DFT results

| Compound | Symmetry | Functional | Magnetic moment [μB per atom] |
|---|---|---|---|
| rhombohedral Co₃Fe₄ | R3̄m | r²SCAN+rVV10 | 2.40 |